Simulation summary

compound	space group	system	method	result
PdMo2O8	Pnnm	N on O's site	r²SCAN, against HSE06's band edges	peak energy of the acceptor's emission 1.96 eV; defect's classical barrier to capture 2.27 eV
AgCuGaBS4	P222_1	P_S	the study of a defect (r²SCAN+rVV10, against HSE06's band edges, with one trapped carrier's self-interaction removed)	peak energy of the acceptor's emission 2.20 eV; defect's formation energy in mid-gap, under the growth that favours it 0.88 eV
KSr4P2I3	Immm	Te_I	the study of a defect (r²SCAN, against HSE06's band edges, with one trapped carrier's self-interaction removed)	peak energy of the acceptor's emission 1.44 eV; defect's formation energy in mid-gap, under the growth that favours it 0.07 eV